aqueous-phase [Zn(C<sub>2</sub>H<sub>2</sub>N<sub>3</sub>)(C<sub>2</sub>H<sub>3</sub>N<sub>3</sub>)(H<sub>2</sub>O)<sub>4</sub>]+ (octahedral, singlet, ligand bound by 2 ring N, protonated at ring N; ligand, in any protonation state: 1,2,4-triazole) was studied in ωB97M-V/SMD//B3LYP-D4 with no outer waters, where its lowest Wiberg bond order from Zn to the ligand's ring N equals 0.14, its highest Wiberg bond order from Zn to the ligand's ring N equals 0.18, its lowest Wiberg bond order from Zn to water equals 0.09 and its highest Wiberg bond order from Zn to water equals 0.10.